- CuPO4 (space group I-4): DFT-PBEsol volume 12.1 Å^3/atom
- Nb5Ir (space group Cmmm): MS1 volume 17.0 Å^3/atom